Simulation summary

trigonal CdHg<sub>5</sub>S<sub>5</sub>Se (space group P3m1, trigonal)
functional: DFT (PBEsol)
cell parameter a: 4.188 Å
length of lattice vector c: 20.52 Å
density: 7.216 g cm⁻³
mean NN distance: 2.554 Å

tetragonal CrRu<sub>6</sub>Sn (space group P4/mmm, tetragonal)
functional: MS1
density of states within about 0.2 eV of the Fermi energy: 1.266 states/eV per atom

Sr4Zn8SnGeSi6 (space group I-42m), at 7.5 GPa
functional: r2SCAN meta-GGA
cell parameter a: 5.938 Å
length of lattice vector c: 20.61 Å
density: 5.637 g cm⁻³
mean NN distance: 2.581 Å
shortest Zn–neighbor distance in the first coordination shell: 2.353 Å
longest Zn–neighbour distance in the first coordination sphere: 2.624 Å

orthorhombic CdB<sub>2</sub>O<sub>4</sub> (space group Cccm, orthorhombic)
functional: MACE-MPA-0 (machine-learned potential)
atomic volume: 9.8 A^3/atom

PdMn2B (space group Cmcm)
functional: PET-OMat-S (machine-learned potential)
remark: not the ground state
formation energy: -0.15 eV per atom

tetragonal CoCu<sub>2</sub>Al<sub>3</sub> (space group P4/mmm, tetragonal)
functional: SevenNet-0 (machine-learned potential)
remark: doubtful: it relaxed to a cell whose proportions differ from the given one's by over 8%
formation energy: -0.36 eV per atom

monoclinic C<sub>6</sub>H<sub>5</sub>FN<sub>2</sub>S<sub>2</sub> (space group P2<sub>1</sub>/c, monoclinic)
functional: r2SCAN+D3(BJ)
atomic volume: 11.0 A^3/atom

monoclinic PbSi<sub>6</sub>CGe<sub>6</sub> (space group Cm, monoclinic), -0.5% (001) biaxial strain
functional: DFT (PBEsol)
E<sub>strain</sub>: 0.581 meV atom⁻¹
average in-plane stress (tensile positive): -0.880 GPa

hexagonal TaSn<sub>2</sub> (space group P6<sub>2</sub>22, hexagonal)
functional: DFT (PBEsol)
transverse wave speed c<sub>T</sub> in a polycrystalline solid: 2.562 km/s
Debye temperature from elastic constants: 311.2 K

rhombohedral MgAlGaHfO<sub>6</sub> (space group R3, rhombohedral)
functional: BLYP
remark: doubtful: it includes the strain energy of another functional's geometry
formation energy: -2.94 eV per atom

monoclinic Mg<sub>3</sub>Y<sub>2</sub>Lu<sub>2</sub>Co<sub>2</sub> (space group P2/m, monoclinic)
functional: HSE06 hybrid DFT
density of states within about 0.4 eV of the Fermi energy: 0.568 states/eV per atom

orthorhombic MgSc<sub>3</sub>Se (space group Cmmm, orthorhombic)
functional: r2SCAN meta-GGA
formation energy: -0.55 eV per atom

monoclinic Zn<sub>3</sub>Pt<sub>2</sub>Ga<sub>4</sub> (space group C2/m, monoclinic)
functional: PET-OMat-S (machine-learned potential)
lowest q = 0 optical phonon frequency ν<sub>opt</sub> (minus sign if imaginary): -54.69 1/cm

orthorhombic Ta<sub>3</sub>W<sub>2</sub>Mo<sub>3</sub> (space group Pmmm, orthorhombic), -1% (001) biaxial strain
functional: DFT (PBEsol)
atomic volume: 16.0 A^3/atom

orthorhombic BaTl<sub>2</sub>O<sub>4</sub> (space group Cmcm, orthorhombic)
functional: PET-OMAD-S (machine-learned potential)
atomic volume: 15.6 A^3/atom

tetragonal ZrTiCoSi<sub>2</sub> (space group I-4m2, tetragonal)
functional: r2SCAN meta-GGA
density: 5.493 g cm⁻³
mean NN distance: 2.479 Å
cell parameter a: 3.797 Å
length of lattice vector c: 10.66 Å
average nearest-neighbor distance at the 8-coordinate Ti site: 2.555 Å

TiCoSi (space group Pnma), -2% uniaxial strain along [100]
functional: DFT (PBEsol)
density of states within about 0.4 eV of the Fermi energy: 0.777 states/eV per atom
E<sub>strain</sub>: 4.204 meV atom⁻¹
uniaxial stress (+ tensile, − compressive): -4.936 GPa

tetragonal Yb<sub>2</sub>NiPdSb<sub>2</sub> (space group P-4m2, tetragonal)
functional: SevenNet-l3i5 (machine-learned potential)
formation energy: -0.77 eV per atom

cubic Ta<sub>3</sub>Hg (space group Pm-3n, cubic)
functional: DFT-LDA
calculated band gap: 0.00 eV

C9H3Cl2NO2S (space group C2/c), at 1.5 GPa
functional: DD-r2SCANH
calculated band gap: 4.92 eV

Sr3AsClBr2 (space group P4/mmm), +1% biaxial strain in the (001) plane, other dimensions held
functional: HSE06 hybrid DFT
calculated lowest direct bandgap: 2.360 eV
hole conductivity effective mass (directional harmonic mean): 0.416 m_0
E<sub>strain</sub>: 1.562 meV atom⁻¹
average in-plane stress (tensile positive): 0.825 GPa

triclinic C<sub>7</sub>H<sub>6</sub>FN<sub>3</sub>O<sub>4</sub>S<sub>2</sub> (space group P1, triclinic), +2.4% (001) biaxial strain
functional: HSE06+D3
calculated lowest direct bandgap: 4.743 eV

orthorhombic InAlPSb (space group P222<sub>1</sub>, orthorhombic)
functional: optPBE-vdW
Hill-averaged shear modulus G<sub>H</sub>: 28.24 GPa
polycrystalline Young's modulus (Hill): 71.81 GPa
Poisson's ratio (Hill): 0.271
empirically predicted hardness H<sub>V</sub>: 4.265 GPa
longitudinal acoustic velocity (polycrystalline average): 4.559 km/s

MnTiF6 (space group R-3)
functional: DFT (PBEsol)
remark: doubtful
conduction-band effective mass: 3.13 m_0